We ran r²SCAN+rVV10 on tetragonal (P4mm) KNbO₃(001) sandwiched between NiO₂-terminated LaNiO₃(001) electrodes under short-circuit conditions (17 cation planes thick, ending in KO, cubic perovskite LaNiO3 strained to fit the film, abrupt single-domain model, at the interface that the polarization points toward) (remark: not checked against measurements) and found that its K(film)–Ni(electrode) contacts per unit interface area is 25.4 per nm², its closest K(film)···Ni(electrode) contact is 3.31 Å, its average contact length d_avg from potassium in the film to nickel in the electrode is 3.31 Å, its K(film)–La(electrode) contacts per unit interface area is 6.3 per nm², its closest K(film)···La(electrode) contact is 3.56 Å and its average contact length d_avg from potassium in the film to lanthanum in the electrode is 3.56 Å.